Zr4AlN2 (Cmcm), interstitial N by r2SCAN => E_bind (single N interstitial) 2.29 eV, effective volume of one added nitrogen atom 2.1 Å^3, net cell magnetic moment change ΔM for one added N atom 0.00 μ_B
In31VP32 (P-43m) by r2SCAN+rVV10 => G 33 GPa, Young's modulus E 87 GPa
Eu2Zn2P3 (C2/m) by r2SCAN+rVV10 => G 48 GPa, Young's modulus E 116 GPa
AlAgSc4Si4 (P4/m) by r2SCAN => volume 17.6 A^3/atom